Simulation summary

otherwise H-covered Si(110), reaction Si4H10(g) → Si2H5* + Si2H5* (dissociative adsorption) at two bonded surface atoms (bare Si and bare Si), 1.25 nm² cell
functional: RPBE//r2SCAN+rVV10
remark: r2SCAN+rVV10 missed its lab check on barriers; a lower path may exist; crowded by its periodic images
activation barrier (from the adsorbed state): 0.56 eV
transition-state energy (relative to the separated reactants): 0.94 eV
reverse barrier: 2.14 eV
overall barrier (largest rise from any state to a later one): 0.94 eV